ZrNiSi in P4/nmm, (001) surface, 6.3 Å film; PBEsol; surface energy γ: 1.94 J/m²
Rh3Si in I4/mcm, No. 140, (101) surface, 6.5 Å film; r²SCAN+SOC; surface energy γ: 2.07 J/m²